CdAs2 (cadmium diarsenide) (I4_122), biaxially strained by +1% in the (110) plane | SevenNet-l3i5+D3(BJ) (machine-learned potential) | atomic volume 25.1 Å³ per atom
CsRbBi3 (Fmmm) | r²SCAN | atomic volume 47.8 Å³ per atom
LaAlF6 (Fm-3m), ε_[110] = -1%, uniaxial | AM05 | atomic volume 17.9 Å³ per atom
Li2Ge2Se3 (C2/m) | LDA | atomic volume 21.7 Å³ per atom
Co5PtCu (I4mm) | GGA-PBEsol | atomic volume 11.3 Å³ per atom
Na2BePbP2 (P3m1), biaxially strained by -3% in the (0001) plane | PET-OMAD-S (machine-learned potential) | atomic volume 20.4 Å³ per atom
double perovskite NaLa2TaO6 | HSE | atomic volume 13.9 Å³ per atom
MnPdS2 (R-3m) | PET-OMat-S (machine-learned potential) | atomic volume 16.5 Å³ per atom
MoReTe4 (P-6m2) | LDA | atomic volume 23.7 Å³ per atom
BaSrLi2P2 (P-3m1) | MACE-MPA-0 (machine-learned potential) | atomic volume 24.0 Å³ per atom
Ta5Os (Cmmm) | MACE-MPA-0 (machine-learned potential) | atomic volume 17.4 Å³ per atom
PtTaF6 (C2/m), -1.2% biaxial strain in the (100) plane | r2SCAN+rVV10 | atomic volume 14.4 Å³ per atom